DFT results

Q: What does r²SCAN+rVV10 give for orthorhombic VCr$_3$ [Cmcm]?
A: The DOS within ~0.4 eV of E$_F$ is 0.576 states/eV per atom.

Q: What does HSEsol give for orthorhombic SrLa$_2$O$_4$ [Cmcm]?
A: The theoretical largest gap near E$_F$ is 3.956 eV and the theoretical electronic gap between occupied and empty levels is 3.956 eV.

Q: What does PET-MAD-S 1.6 (machine-learned potential) give for orthorhombic NbMo$_4$ [Fmmm]?
A: The bulk modulus B is 166 GPa.

Task: estimate the r2SCAN result for a neutral antimony-on-titanium antisite defect in trigonal ordered Zr$_{0.75}$Ti$_{0.25}$Sb$_{0.5}$As$_{0.5}$ [P3m1] (supercell of 32 atoms).
Answer: mean radial shift ⟨Δr⟩ of the defect's first neighbours (negative if inward) 0.116 Å and maximum host-atom displacement 0.228 Å

Task: estimate the TASK result for monoclinic In$_6$AlP$_7$ [Cm].
Answer: theoretical largest gap near E$_F$ 2.030 eV and theoretical electronic gap between occupied and empty levels 2.030 eV

Q: What does LAK give for a neutral bismuth-on-tellurium antisite defect (next to 2 Bi and 1 Sb) in a sheet of ordered BiSbS$_{1.5}$Te$_{1.5}$ (supercell of 20 atoms) (remark: doubtful)?
A: The vacuum work function is 5.14 eV.

Task: estimate the r2SCAN result for orthorhombic CaScCuSe$_3$ [Cmcm].
Answer: unit-cell edge length a 3.897 Å, length of lattice vector b 13.05 Å and length of lattice vector c 10.18 Å

Task: estimate the TASK result for the tetragonal Sc$_5$Sb$_4$Te (0 0 1) surface [I4/m] (11.6 Å thin film).
Answer: DOS within ~0.2 eV of E$_F$ 0.219 states/eV per atom